Computed values

According to r2SCAN, Zn-site-doped ZnSe (F-43m) with 6.9×10²⁰ Al atoms per cm³ (3.12% of that sublattice) (periodic array of neutral dopants, at the undoped r2SCAN lattice, no spin-orbit coupling) (remark: not checked against measurements) has a zone-folding-corrected Fermi velocity ratio v_F(doped)/v_F(undoped band) of 0.99, a Bloch spectral weight of the unfolded band at the Fermi level E_F of 98 %, a site-projected band weight on Al (Fermi surface) of 2.4 % and a host band weight on the substitution site before doping (at the Fermi surface) of 1.4 %. At the HSE06 on r2SCAN geometries level, InN (P63mc) with C on 6.25% of the In sites (2.0×10²¹ cm⁻³) (periodic array of neutral dopants, at the undoped r2SCAN lattice, site symmetry m, no spin-orbit coupling) (remark: not checked against measurements; the host is distorted throughout the cell; its carriers are neither clearly free nor bound) shows a doped-to-undoped conduction band velocity ratio at the filling level for one electron per dopant, corrected for supercell band folding of 0.88, an unfolded conduction-band spectral weight at the Fermi level expected for one electron per dopant of 59 %, a contribution of carbon orbitals to the conduction band at the hypothetical Fermi surface for one electron per dopant of 4.5 % and a host CB weight on the substitution site before doping (at E_F for one electron per dopant) of 2.5 %. According to r2SCAN on r2SCAN+rVV10 geometries, 2H-WSe2 (P63/mmc) with 6.25% of the Se atoms replaced by S (2.0×10²¹ cm⁻³) (bulk layered crystal, periodic array of neutral dopants, at the undoped r2SCAN+rVV10 lattice, no spin-orbit coupling) (remark: not checked against measurements) has a doped-to-undoped conduction band velocity ratio at the filling level for one electron per dopant, corrected for supercell band folding of 0.98, an unfolded conduction-band spectral weight at the Fermi level expected for one electron per dopant of 95 %, a contribution of sulfur orbitals to the conduction band at the hypothetical Fermi surface for one electron per dopant of 1.7 % and a host CB weight on the substitution site before doping (at E_F for one electron per dopant) of 2.3 %. According to TASK on r2SCAN geometries, In2O3 (Ia-3) with S on 4.17% of the O sites (1.9×10²¹ cm⁻³) (periodic array of neutral dopants, at the undoped r2SCAN lattice, no spin-orbit coupling) (remark: not checked against measurements) has a doped-to-undoped conduction band velocity ratio at the filling level for one electron per dopant, corrected for supercell band folding of 0.99, an unfolded conduction-band spectral weight at the Fermi level expected for one electron per dopant of 95 %, a contribution of sulfur orbitals to the conduction band at the hypothetical Fermi surface for one electron per dopant of 2.6 % and a host CB weight on the substitution site before doping (at E_F for one electron per dopant) of 1.9 %. According to r2SCAN, anatase TiO2:H (I41/amd) with H_O on 3.12% of O sites, 1.8×10²¹ cm⁻³ (periodic array of neutral dopants, at the undoped r2SCAN lattice, no spin-orbit coupling) (remark: not checked against measurements) has a zone-folding-corrected Fermi velocity ratio v_F(doped)/v_F(undoped band) of 0.86, a Bloch spectral weight of the unfolded band at the Fermi level E_F of 94 %, a site-projected band weight on H (Fermi surface) of 0.0 % and a host band weight on the substitution site before doping (at the Fermi surface) of 0.1 %. According to LAK on r2SCAN geometries, Al-site-doped AlP (F-43m) with 7.6×10²⁰ Cd atoms per cm³ (3.12% of that sublattice) (periodic array of neutral dopants, at the undoped r2SCAN lattice, no spin-orbit coupling) (remark: not checked against measurements; its carriers are neither clearly free nor bound) has an unfolded valence-band group velocity relative to the undoped host at the one-hole-per-dopant Fermi level of 0.93, a surviving spectral weight of the unfolded band (VB, at the energy for 1 hole/dopant) of 57 %, a Cd contribution to the valence band at the one-hole-per-dopant level of 8.5 % and a pristine-crystal projected weight of the VB on the substituted atom at the level one hole per dopant would reach of 0.5 %. At the TASK on r2SCAN geometries level, the Fd-3m silicon host with zinc impurities at 3.12% occupancy of the Si site (1.5×10²¹ cm⁻³) (periodic array of neutral dopants, at the undoped r2SCAN lattice, no spin-orbit coupling) (remark: not checked against measurements; the band is ill-defined at some k-points; the mass is rough, as the band is strongly mixed) shows a zone-folding-corrected Fermi velocity ratio v_F(doped)/v_F(undoped band) of 0.94. At the LAK on r2SCAN geometries level, In-site-doped InAs (F-43m) with 5.6×10²⁰ Ga atoms per cm³ (3.12% of that sublattice) (periodic array of neutral dopants, at the undoped r2SCAN+rVV10 lattice, no spin-orbit coupling) (remark: not checked against measurements) shows a doped-to-undoped conduction band velocity ratio at the filling level for one electron per dopant, corrected for supercell band folding of 1, an unfolded conduction-band spectral weight at the Fermi level expected for one electron per dopant of 97 %, a contribution of gallium orbitals to the conduction band at the hypothetical Fermi surface for one electron per dopant of 2.3 % and a host CB weight on the substitution site before doping (at E_F for one electron per dopant) of 2.0 %. According to r2SCAN, Al-site-doped AlAs (F-43m) with 6.8×10²⁰ Zn atoms per cm³ (3.12% of that sublattice) (periodic array of neutral dopants, at the undoped r2SCAN lattice, no spin-orbit coupling) (remark: not checked against measurements) has a zone-folding-corrected Fermi velocity ratio v_F(doped)/v_F(undoped band) of 0.99, a Bloch spectral weight of the unfolded band at the Fermi level E_F of 84 %, a site-projected band weight on Zn (Fermi surface) of 4.1 % and a host band weight on the substitution site before doping (at the Fermi surface) of 0.5 %. According to HSE06 on r2SCAN geometries, GaAs:Sn (F-43m, [Sn] = 1.4×10²¹ cm⁻³, 6.25% of the As sublattice) (periodic array of neutral dopants, at the undoped r2SCAN lattice, no spin-orbit coupling) (remark: not checked against measurements; the mass is rough, as the band is strongly mixed) has a zone-folding-corrected Fermi velocity ratio v_F(doped)/v_F(undoped band) of 1.04. At the LAK on r2SCAN geometries level, α-Ga2O3 (R-3c) with Cl on 1.04% of the O sites (6.5×10²⁰ cm⁻³) (periodic array of neutral dopants, at the undoped r2SCAN lattice, no spin-orbit coupling) (remark: not checked against measurements) shows a zone-folding-corrected Fermi velocity ratio v_F(doped)/v_F(undoped band) of 1, a Bloch spectral weight of the unfolded band at the Fermi level E_F of 99 %, a site-projected band weight on Cl (Fermi surface) of 0.5 % and a host band weight on the substitution site before doping (at the Fermi surface) of 0.5 %. According to TASK on r2SCAN geometries, Se-site-doped ZnSe (F-43m) with 6.9×10²⁰ Br atoms per cm³ (3.12% of that sublattice) (periodic array of neutral dopants, at the undoped r2SCAN lattice, no spin-orbit coupling) (remark: not checked against measurements) has a zone-folding-corrected Fermi velocity ratio v_F(doped)/v_F(undoped band) of 0.99, a Bloch spectral weight of the unfolded band at the Fermi level E_F of 97 %, a site-projected band weight on Br (Fermi surface) of 1.8 % and a host band weight on the substitution site before doping (at the Fermi surface) of 1.7 %. According to LAK on r2SCAN geometries, vanadium-doped P6₃mc ZnO with 1.39% substitution on the zinc sublattice (5.9×10²⁰ dopant atoms/cm³) (periodic array of neutral dopants, at the undoped r2SCAN lattice, no spin-orbit coupling) (remark: not checked against measurements) has a zone-folding-corrected Fermi velocity ratio v_F(doped)/v_F(undoped band) of 0.99, a Bloch spectral weight of the unfolded band at the Fermi level E_F of 98 %, a site-projected band weight on V (Fermi surface) of 1.1 % and a host band weight on the substitution site before doping (at the Fermi surface) of 0.7 %. According to LAK on r2SCAN geometries, wurtzite CdS (P63mc) with I on 6.25% of the S sites (1.2×10²¹ cm⁻³) (periodic array of neutral dopants, at the undoped r2SCAN+rVV10 lattice, no spin-orbit coupling) (remark: not checked against measurements) has a zone-folding-corrected Fermi velocity ratio v_F(doped)/v_F(undoped band) of 0.97, a Bloch spectral weight of the unfolded band at the Fermi level E_F of 89 %, a site-projected band weight on I (Fermi surface) of 1.8 % and a host band weight on the substitution site before doping (at the Fermi surface) of 3.3 %. According to r2SCAN, Si3Ge (P-4m2) with In on 3.12% of the Ge sites (3.8×10²⁰ cm⁻³) (ordered alloy, periodic array of neutral dopants, at the undoped r2SCAN lattice, no spin-orbit coupling) (remark: not checked against measurements) has a zone-folding-corrected Fermi velocity ratio v_F(doped)/v_F(undoped band) of 0.93, a Bloch spectral weight of the unfolded band at the Fermi level E_F of 77 %, a site-projected band weight on In (Fermi surface) of 7.2 % and a host band weight on the substitution site before doping (at the Fermi surface) of 1.1 %. At the HSE06 on r2SCAN geometries level, Zn2SnO4 (P4122) doped to 3.1×10²¹ cm⁻³ with Zr on the Zn sublattice (12.5% of sites) (periodic array of neutral dopants, site beside 4 O, at the undoped r2SCAN lattice, site symmetry 1, no spin-orbit coupling) (remark: not checked against measurements; the host is distorted throughout the cell; another form is close in energy, and other methods may prefer it) shows a doped-to-undoped conduction band velocity ratio at the filling level for one electron per dopant, corrected for supercell band folding of 0.97, an unfolded conduction-band spectral weight at the Fermi level expected for one electron per dopant of 54 %, a contribution of zirconium orbitals to the conduction band at the hypothetical Fermi surface for one electron per dopant of 13 % and a host CB weight on the substitution site before doping (at E_F for one electron per dopant) of 3.3 %. According to r2SCAN, Pmc21 MgZnO2 doped with 1.3×10^21 cm^-3 Si on Zn sites (6.25% substitution) (ordered alloy, periodic array of neutral dopants, at the undoped r2SCAN lattice, no spin-orbit coupling) (remark: not checked against measurements) has a zone-folding-corrected Fermi velocity ratio v_F(doped)/v_F(undoped band) of 0.99, a Bloch spectral weight of the unfolded band at the Fermi level E_F of 94 %, a site-projected band weight on Si (Fermi surface) of 0.8 % and a host band weight on the substitution site before doping (at the Fermi surface) of 1.8 %. At the HSE06 on r2SCAN geometries level, tellurium-doped In2O3 (Ia-3) containing 9.5×10²⁰ cm⁻³ of substitutional Te_In (3.12% of that sublattice) (periodic array of neutral dopants, site beside 6 O, at the undoped r2SCAN lattice, site symmetry 3, no spin-orbit coupling) (remark: not checked against measurements; another form is close in energy, and other methods may prefer it) shows a zone-folding-corrected Fermi velocity ratio v_F(doped)/v_F(undoped band) of 0.93, a Bloch spectral weight of the unfolded band at the Fermi level E_F of 86 %, a site-projected band weight on Te (Fermi surface) of 2.8 % and a host band weight on the substitution site before doping (at the Fermi surface) of 1.7 %. At the TASK on r2SCAN geometries level, InGaZnO4 (R3m) with Sc on 11.1% of the In sites (1.4×10²¹ cm⁻³) (crystal with Ga and Zn in separate layers, periodic array of neutral dopants, at the undoped r2SCAN lattice, no spin-orbit coupling) (remark: not checked against measurements) shows a doped-to-undoped conduction band velocity ratio at the filling level for one electron per dopant, corrected for supercell band folding of 0.98, an unfolded conduction-band spectral weight at the Fermi level expected for one electron per dopant of 97 %, a contribution of scandium orbitals to the conduction band at the hypothetical Fermi surface for one electron per dopant of 0.8 % and a host CB weight on the substitution site before doping (at E_F for one electron per dopant) of 2.8 %. At the LAK on r2SCAN geometries level, InGaZnO4 (R3m) with I on 1.56% of the O sites (7.7×10²⁰ cm⁻³) (crystal with Ga and Zn in separate layers, periodic array of neutral dopants, site beside 1 Ga and 3 Zn, at the undoped r2SCAN lattice, no spin-orbit coupling) (remark: not checked against measurements) shows a zone-folding-corrected Fermi velocity ratio v_F(doped)/v_F(undoped band) of 1.03, a Bloch spectral weight of the unfolded band at the Fermi level E_F of 95 %, a site-projected band weight on I (Fermi surface) of 1.3 % and a host band weight on the substitution site before doping (at the Fermi surface) of 0.7 %. At the LAK on r2SCAN+rVV10 geometries level, 2H-MoTe2 (P63/mmc) with S on 6.25% of the Te sites (1.6×10²¹ cm⁻³) (bulk layered crystal, periodic array of neutral dopants, at the undoped r2SCAN+rVV10 lattice, no spin-orbit coupling) (remark: not checked against measurements) shows a doped-to-undoped conduction band velocity ratio at the filling level for one electron per dopant, corrected for supercell band folding of 0.96, an unfolded conduction-band spectral weight at the Fermi level expected for one electron per dopant of 71 %, a contribution of sulfur orbitals to the conduction band at the hypothetical Fermi surface for one electron per dopant of 0.8 % and a host CB weight on the substitution site before doping (at E_F for one electron per dopant) of 1.0 %. According to LAK on r2SCAN geometries, cubic SrTiO3 (Pm-3m) doped with H on 2.08% of the O sites (1.0×10²¹ cm⁻³) (periodic array of neutral dopants, at the undoped r2SCAN lattice, no spin-orbit coupling) (remark: not checked against measurements) has a zone-folding-corrected Fermi velocity ratio v_F(doped)/v_F(undoped band) of 0.95, a Bloch spectral weight of the unfolded band at the Fermi level E_F of 98 %, a site-projected band weight on H (Fermi surface) of 0.0 % and a host band weight on the substitution site before doping (at the Fermi surface) of 0.0 %. According to r2SCAN, GaAlAs2:Zn (P-4m2, 12.5% of Al sites, [Zn] = 1.4×10²¹ cm⁻³) (ordered alloy, periodic array of neutral dopants, at the undoped r2SCAN lattice, no spin-orbit coupling) (remark: not checked against measurements) has a zone-folding-corrected Fermi velocity ratio v_F(doped)/v_F(undoped band) of 1.01, a Bloch spectral weight of the unfolded band at the Fermi level E_F of 80 %, a site-projected band weight on Zn (Fermi surface) of 5.1 % and a host band weight on the substitution site before doping (at the Fermi surface) of 1.1 %. At the LAK on r2SCAN geometries level, GaN (hexagonal, P63mc) with 2.78% P occupancy on the N site (1.2×10²¹ cm⁻³) (periodic array of neutral dopants, at the undoped r2SCAN lattice, no spin-orbit coupling) (remark: not checked against measurements) shows a doped-to-undoped conduction band velocity ratio at the filling level for one electron per dopant, corrected for supercell band folding of 0.99, an unfolded conduction-band spectral weight at the Fermi level expected for one electron per dopant of 95 %, a contribution of phosphorus orbitals to the conduction band at the hypothetical Fermi surface for one electron per dopant of 0.8 % and a host CB weight on the substitution site before doping (at E_F for one electron per dopant) of 1.7 %. According to LAK on r2SCAN geometries, Al-site-doped AlAs (F-43m) with 6.8×10²⁰ Cd atoms per cm³ (3.12% of that sublattice) (periodic array of neutral dopants, at the undoped r2SCAN lattice, no spin-orbit coupling) (remark: not checked against measurements; the mass is rough, as the band is strongly mixed) has a zone-folding-corrected Fermi velocity ratio v_F(doped)/v_F(undoped band) of 0.95. According to LAK on r2SCAN geometries, In-site-doped InSb (F-43m) with 9.0×10²⁰ Be atoms per cm³ (6.25% of that sublattice) (periodic array of neutral dopants, at the undoped r2SCAN+rVV10 lattice, no spin-orbit coupling) (remark: not checked against measurements) has a zone-folding-corrected Fermi velocity ratio v_F(doped)/v_F(undoped band) of 0.97, a Bloch spectral weight of the unfolded band at the Fermi level E_F of 97 %, a site-projected band weight on Be (Fermi surface) of 0.9 % and a host band weight on the substitution site before doping (at the Fermi surface) of 1.4 %. According to LAK on r2SCAN geometries, oxygen-doped P6₃mc InN with 1.39% substitution on the nitrogen sublattice (4.5×10²⁰ dopant atoms/cm³) (periodic array of neutral dopants, at the undoped r2SCAN lattice, no spin-orbit coupling) (remark: not checked against measurements) has a zone-folding-corrected Fermi velocity ratio v_F(doped)/v_F(undoped band) of 0.99, a Bloch spectral weight of the unfolded band at the Fermi level E_F of 98 %, a site-projected band weight on O (Fermi surface) of 0.8 % and a host band weight on the substitution site before doping (at the Fermi surface) of 0.8 %. According to LAK on r2SCAN geometries, InSb (F-43m) with Hg on 3.12% of the In sites (4.5×10²⁰ cm⁻³) (periodic array of neutral dopants, at the undoped r2SCAN+rVV10 lattice, no spin-orbit coupling) (remark: not checked against measurements) has a zone-folding-corrected Fermi velocity ratio v_F(doped)/v_F(undoped band) of 1.01, a Bloch spectral weight of the unfolded band at the Fermi level E_F of 91 %, a site-projected band weight on Hg (Fermi surface) of 2.6 % and a host band weight on the substitution site before doping (at the Fermi surface) of 0.7 %. According to HSE06 on r2SCAN geometries, AlP (F-43m) with Si on 6.25% of the P sites (1.5×10²¹ cm⁻³) (periodic array of neutral dopants, at the undoped r2SCAN lattice, no spin-orbit coupling) (remark: not checked against measurements; its carriers are neither clearly free nor bound) has an unfolded valence-band group velocity relative to the undoped host at the one-hole-per-dopant Fermi level of 1.01, a surviving spectral weight of the unfolded band (VB, at the energy for 1 hole/dopant) of 53 %, a Si contribution to the valence band at the one-hole-per-dopant level of 19 % and a pristine-crystal projected weight of the VB on the substituted atom at the level one hole per dopant would reach of 5.2 %. According to LAK on r2SCAN geometries, cubic SrTiO3 (Pm-3m) with a 3.7% Ce fraction on the Ti sublattice (6.2×10²⁰ cm⁻³) (periodic array of neutral dopants, at the undoped r2SCAN lattice, no spin-orbit coupling) (remark: not checked against measurements; forms that distort the whole host were lower) has a doped-to-undoped conduction band velocity ratio at the filling level for one electron per dopant, corrected for supercell band folding of 1.01, an unfolded conduction-band spectral weight at the Fermi level expected for one electron per dopant of 75 %, a contribution of cerium orbitals to the conduction band at the hypothetical Fermi surface for one electron per dopant of 0.2 % and a host CB weight on the substitution site before doping (at E_F for one electron per dopant) of 3.6 %. According to TASK on r2SCAN geometries, BP:Te (F-43m, [Te] = 2.7×10²¹ cm⁻³, 6.25% of the P sublattice) (periodic array of neutral dopants, at the undoped r2SCAN lattice, no spin-orbit coupling) (remark: not checked against measurements) has a zone-folding-corrected Fermi velocity ratio v_F(doped)/v_F(undoped band) of 1, a Bloch spectral weight of the unfolded band at the Fermi level E_F of 98 %, a site-projected band weight on Te (Fermi surface) of 7.9 % and a host band weight on the substitution site before doping (at the Fermi surface) of 3.9 %. At the LAK on r2SCAN geometries level, In-site-doped InAs (F-43m) with 2.8×10²⁰ Sc atoms per cm³ (1.56% of that sublattice) (periodic array of neutral dopants, at the undoped r2SCAN+rVV10 lattice, no spin-orbit coupling) (remark: not checked against measurements) shows a doped-to-undoped conduction band velocity ratio at the filling level for one electron per dopant, corrected for supercell band folding of 0.93, an unfolded conduction-band spectral weight at the Fermi level expected for one electron per dopant of 94 %, a contribution of scandium orbitals to the conduction band at the hypothetical Fermi surface for one electron per dopant of 2.5 % and a host CB weight on the substitution site before doping (at E_F for one electron per dopant) of 0.9 %.